Compound, Space group, Case, Theory, Result
monoclinic InAl5P2As4, Pm, "point defect Vac_As[0] (site 3 of 4), supercell of 24 atoms", r2SCAN, mean outward relaxation of the nearest neighbours around the defect -0.132 Å; maximum host-atom displacement 0.744 Å
tetragonal Sr2MnReSi2, P-4m2, -, N12, volume per atom 23 Å³ per atom